Ca4Pd intermetallic [Ibam] by r²SCAN => average Bader charge of Ca 0.73 e